Simulation summary

CaYCu2Ge2 [P-3m1]; HISS; density of electronic states g(E) within roughly 0.2 eV on either side of the Fermi level: 0.317 states/eV per atom
Zn$_4$Pt$_2$Ba, slab model of the (100) surface, about 8 Å thick (on the ordered crystal's own axes), with Ga for the outermost Zn; DFT-PBEsol; density of electronic states g(E) within roughly 0.2 eV on either side of the Fermi level: 0.358 states/eV per atom
rhombohedral Zn$_2$Cd$_3$S$_2$Te$_3$(11$\bar{2}$0) surface [R3m], 8.5 Å film; DFT (LDA); electron affinity: 4.13 eV
monoclinic Sc$_3$NO$_3$(010) surface [P2$_1$/m], 4.7 Å film; DFT (LDA) (remark: doubtful: it includes the strain energy of another functional's geometry); E$_{surf}$: 2.15 J m⁻²
tetragonal Rh$_2$NbTa$_5$ [P$\bar{4}$m2], $\mathrm{W_{Nb}}$, 1 in 4; r2SCAN+SOC; density of electronic states g(E) within roughly 0.4 eV on either side of the Fermi level: 0.672 states/eV per atom
AgAl3 [P4/nmm], (100) surface, 7.2 Å film; TM (remark: doubtful: it includes the strain energy of another functional's geometry); E$_{surf}$: 1.31 J m⁻²
orthorhombic TaHf$_2$Ge$_6$(001) surface [C222], 13.8 Å film; DFT (r2SCAN); E$_{surf}$: 1.69 J m⁻²
cubic ScRa$_2$SbO$_6$ [Fm$\bar{3}$m]; PET-MAD-S 1.6 (machine-learned potential); shear modulus (VRH average): 89.63 GPa; E$_{VRH}$: 217.6 GPa; elastic stiffness coefficient c$_{11}$: 234.4 GPa; elastic stiffness coefficient c$_{12}$: 73.13 GPa; elastic stiffness coefficient c$_{44}$: 96.17 GPa; polycrystalline Poisson's ratio ν (Hill average): 0.214
ScInN2 [Pmma], (100) surface, 11.3 Å film; LAK; electron affinity: 3.82 eV
orthorhombic IrZr [Cmcm]; hybrid DFT (HSE06); calculated E$_{gap}$: 0.00 eV
tetragonal Cu$_3$TiS$_4$ [I$\bar{4}$2m], $\mathrm{Vac_{Cu}}^{×}$ (site 1 of 2), 32-atom cell; DFT-PBEsol; density of electronic states g(E) within roughly 0.4 eV on either side of the Fermi level: 0.714 states/eV per atom
monoclinic Zn$_2$AgSc$_4$Mg [C2/m]; DFT (r2SCAN); unit-cell edge length a: 8.367 Å; cell parameter along the b axis: 4.824 Å; c-axis lattice parameter: 8.382 Å; mass density: 4.611 g/cm3; avg. NN distance r$_{NN}$: 2.897 Å; mean Mg–neighbor distance (14 nearest neighbors): 3.143 Å